Simulation summary

compound  symmetry  case  experiment  method  remark  result
Bi1 Cu3 P1  Pmm2, no. 25  -  -  PBE  without LO-TO splitting  highest-frequency Γ mode without LO–TO splitting 350 1/cm
Al5 B1 N8 Y2  P3m1, no. 156  at 9 GPa  -  SCAN  -  computed E_gap 1.9 eV
Cd3 S1 Te2  P-3m1, no. 164  -  -  PBE  -  N(E) within ~0.2 eV of EF 0.297 states/eV per atom
CaIrO3-type gallium sesquioxide  Cmcm, no. 63  -  Ga2O3 (C2/m): formation enthalpy -256 kcal/mol  PBE  -  formation energy from the elements -1.5 eV per atom
As1 B1 P1 Sb1  R3m, no. 160  -  -  r²SCAN  -  mean atomic volume 19 Å³/atom
Al1 In1 O3  P6_3/mmc, no. 194  -  -  PBE  -  softest optical mode frequency at q = 0 (negative if unstable) 90.58 1/cm
fluorite-type cobalt disilicide  Fm-3m, no. 225  +1.5% uniaxial strain along [110]  -  LDA  -  N(E) within ~0.2 eV of EF 0.333 states/eV per atom; mean Fermi speed 7.568 10⁵ m/s; energy difference ΔE with respect to the unstrained lattice 1.708 meV atom⁻¹; σ (uniaxial, tension positive) 3.182 GPa
Sn1 Ti2  P6_3/mmc, no. 194  -0.5% biaxial strain in the (0001) plane  -  PBEsol  -  energy difference ΔE with respect to the unstrained lattice 1.078 meV atom⁻¹; half-trace of the in-plane stress tensor (compression negative) -1.645 GPa
Cd2 Te3 Zn1  Cm, no. 8  -  -  BLYP+D3  -  conduction-band effective mass 0.05 mₑ
CsCl-type caesium auride  Pm-3m, no. 221  at 2 GPa  -  r²SCAN  -  conduction-band effective mass 0.23 mₑ
O1 Si2 Zr1  Cmmm, no. 65  -  -  LAK  -  N(E) within ~0.2 eV of EF 0.287 states/eV per atom
S4 Sn1 Zr1  -  free-standing 2D crystal  -  PBE  -  a 3.683 Å; unit-cell parameter b 6.483 Å; avg. NN distance rNN 2.574 Å; out-of-plane distance between the outermost atoms 2.934 Å; shortest center-to-vertex distance in the S coordination polyhedron 2.569 Å; maximum first-shell S–neighbour separation r_max 2.652 Å
Au3 Fe3 O8  R32, no. 155  -3% biaxial strain in the (0001) plane, other dimensions held  -  PBEsol  -  N(E) within ~0.4 eV of EF 0.549 states/eV per atom; spin polarization near the Fermi level -64.66 %; max. atomic spin moment ms 2.264 Bohr magnetons
hexagonal boron nitride  -  -2.4% uniaxial strain along [1-100], other dimensions held  unstrained BN (hexagonal, P63/mmc): band gap 6.4 eV (approximate)  SCAN  -  computed E_gap 4.1 eV
K1 O6 Sc1 Zr2  Amm2, no. 38  -  -  revTPSS  -  mean atomic volume 14 Å³/atom
FeCl2  -  sheet  -  LDA  -  N(E) within ~0.2 eV of EF 0.915 states/eV per atom; spin polarization near the Fermi level -100 %; max. atomic spin moment ms 3.458 Bohr magnetons
Ca2WTeO8  I-4  -  -  SevenNet-0 (machine-learned potential)  -  modulus of rigidity (Hill average) 20.67 GPa; E_Hill 56.38 GPa; elastic constant C11 123.0 GPa; elastic constant C12 61.10 GPa; elastic constant C13 39.47 GPa; elastic constant C33 102.5 GPa
Pb2SSe  -  sheet, +1% biaxial strain in its plane  -  PET-MAD-S 1.6 (machine-learned potential)  -  energy difference ΔE with respect to the unstrained lattice 1.504 meV atom⁻¹; average in-plane stress (tensile positive) 0.499 N/m
Fe1 Na1 O6 Sc2  R-3, no. 148  -  -  SevenNet-l3i5 (machine-learned potential)  -  bulk modulus K 66 GPa
hP12-tungsten diboride  P6_3/mmc, no. 194  -  -  PBEsol  -  formation energy from the elements -0.4 eV per atom
CsSnIBr2 perovskite  P4/mmm, no. 123  -2% uniaxial strain along [110]  -  r²SCAN  -  mean atomic volume 42 Å³/atom
Ta6Co16GeSi6  Fm-3m  -  -  PBE  -  formation energy from the elements -0.5 eV per atom
monoclinic Li2ZrO3  C2/c  +3% biaxial strain in the (001) plane  -  MACE-MPA-0+D3(BJ) (machine-learned potential)  -  mean atomic volume 11 Å³/atom
Al3P2As  P3m1  +2.4% biaxial strain in the (0001) plane  -  PBE  -  ε(0) 11